Calculated properties

Q: What does r²SCAN give for CuIn2AlO5 [P-6m2]?
A: The volume is 12 Å³ per atom.

Task: estimate the r2SCAN+rVV10 result for the (10-17) surface plane of rhombohedral Ba6CoIn2O18Ta3 [R-3m, No. 166] (NSP calculation) (remark: may be polar).
Answer: surface energy 1.4 J/m²

Q: What does linear response in r2SCAN give for tetragonal Au2Er2Sn [P4_2/mnm, No. 136]?
A: The electron-phonon coupling λ is 0.39.

Task: estimate the r2SCAN+rVV10 result for orthorhombic S2SnTeTl2 [Cmcm, No. 63].
Answer: magnetic moment 0.0 μB per atom

Q: What does r²SCAN give for monoclinic Cr11Cs2Rb8Te16 [Cm, No. 8] (temperature: 300)?
A: The share of the heat-carrying phonons' scattering that is by four-phonon collisions at 300 K by the Boltzmann equation in r2SCAN is 20.7 % and the free path beyond which half of the heat is carried at 300 K by the Boltzmann equation in r2SCAN is 3.4 nm.

Task: estimate the r2SCAN+rVV10 result for the (0001) surface of Ti2CTe2 [R-3m].
Answer: surface energy 0.2 J/m²

Experiment gives SSn (Pnma) a thermal conductivity of 3.03 W/(m K) (single crystal, 298 K, lattice part, before Se alloying).
Q: What does r2SCAN+rVV10 give for orthorhombic SSn [Ama2, No. 40] (temperature: 300)?
A: The lattice thermal conductivity in its best direction at 300 K by the Boltzmann equation in r2SCAN is 2.18 W/(m K), the mean lattice thermal conductivity with one isotope of each element at 300 K by the Boltzmann equation in r2SCAN is 1.57 W/(m K), the share of the heat-carrying phonons' scattering that is by four-phonon collisions at 300 K by the Boltzmann equation in r2SCAN is 12.4 %, the free path beyond which half of the heat is carried at 300 K by the Boltzmann equation in r2SCAN is 6.8 nm, the lattice thermal conductivity along a at 300 K by the Boltzmann equation in r2SCAN is 2.18 W/(m K) and the lattice thermal conductivity along b at 300 K by the Boltzmann equation in r2SCAN is 0.84 W/(m K).

Task: estimate the r²SCAN result for monoclinic Bi2Ge2O42Pt2SiSmSn7Tm9 [C2/m, No. 12] (temperature: 300).
Answer: mean lattice thermal conductivity with one isotope of each element at 300 K by the Boltzmann equation in r2SCAN 2.07 W/(m K), share of the heat-carrying phonons' scattering that is by four-phonon collisions at 300 K by the Boltzmann equation in r2SCAN 11.7 % and free path beyond which half of the heat is carried at 300 K by the Boltzmann equation in r2SCAN 43.4 nm

Experiment gives In2O3 (Ia-3) a density of 7.12 g/cm³ (bixbyite, theoretical density from X-ray cell) and a cohesive energy of 4.4626 eV per atom (cubic, 0 K).
Q: What does r2SCAN+rVV10 give for bixbyite In2O3?
A: The density is 7.10 g/cm³, the energy above competing phases is -530 meV/atom and the cohesive energy is 4.68 eV/atom.

Task: estimate the r2SCAN+U result for monoclinic Lu2MoO6 [C2/c, No. 15].
Answer: shear modulus 58 GPa and Young's modulus 152 GPa

Task: estimate the phonons alone in r2SCAN, at 300 K result for tetragonal Ga2Mo2Nb3Ru2 [I4/mmm, No. 139] (spin-orbit: if heavy).
Answer: phonon-limited resistivity at 300 K in r2SCAN, with any correction for spin-orbit coupling 28.19 μΩ cm and mean free path of electrons at 300 K in r2SCAN, with any correction for spin-orbit coupling 8.1 nm

Task: estimate the HSE result for tetragonal BBe18CuSe20 [I-42m, No. 121].
Answer: volume 17 Å³ per atom